Simulation summary

HSE06 predicts that rhombohedral Ti2CdMgO6 [R3] has a calculated minimum direct band gap of 5.07 eV, a crystallographic density D_x of 4.99 g/cm³ and an energy relative to competing phases of 11 meV atom⁻¹.

r2SCAN predicts that orthorhombic GaCuMg [Imma] has a solar absorptance of a flat surface of 26 %, a plasmonic figure of merit −ε′/ε″ at 250 nm of 1.14, a reflectance at 250 nm of 62 % and a light transmittance τ_v of a layer of thickness 10 nm under daylight illumination of 16 %.

PBEsol predicts that tetragonal ZnCdPd2 [P4/mmm] has a volume per atom of 15.1 Å^3/atom.

the Bethe-Salpeter equation (on r2SCAN's bands) gives InCl3 [P63/mmc] a S_1 exciton binding energy (BSE) of 1.678 eV, an energy of the first bright exciton relative to the lowest singlet exciton of 987 meV, a total oscillator strength of the lowest bright exciton of 0.53 per nm³, an oscillator strength of the first bright exciton along its strongest polarization direction of 0.8 per nm³ and an exciton singlet–triplet splitting of 145.5 meV.